Calculated properties

We ran constrained RPA (on r2SCAN's bands without spin) on YVO3 [Pnma] (bands: r2scan) and found that its repulsion U in the frontier d bands by constrained RPA is 3.6 eV, its Hund's coupling J in the frontier d bands by constrained RPA is 0.42 eV, its ratio U/W of the frontier d bands by constrained RPA is 2.20 and its ratio of the cost of moving an electron between two ions to its orbitals' spread by hopping is 1.74.